formula & functional & remark & result \\
\hline
the reaction AlH(CH3)Cl* → AlH(CH3)* + Cl* on Al-terminated NiAl(100) & rev-vdW-DF2 & - & transition-state Al–Cl bond length for the bond being broken 3.20 Å; ν‡ (magnitude of the imaginary frequency, fixed slab) 93 cm-1; net atomic Bader charges summed over the adsorbate in the transition state -1.42 e; zero-point energy contribution to the forward activation barrier -0.02 eV \\
reaction Al(N(CH3)2)3Cl* → Al(N(CH3)2)3* + Cl* on Al/Cu-terminated θ-CuAl2(101) & rev-vdW-DF2 & - & transition-state Al–Cl bond length for the bond being broken 2.44 Å; ν‡ (magnitude of the imaginary frequency, fixed slab) 43 cm-1; net atomic Bader charges summed over the adsorbate in the transition state -1.06 e; zero-point energy contribution to the forward activation barrier -0.04 eV \\
the reaction AlHCl* → AlH* + Cl* on Al/Cu-terminated η2-CuAl(001) (axes b < c < a) & rev-vdW-DF2 & the saddle has no imaginary mode on a rigid slab & transition-state Al–Cl bond length for the bond being broken 3.05 Å; net atomic Bader charges summed over the adsorbate in the transition state -1.00 e; zero-point energy contribution to the forward activation barrier -0.01 eV \\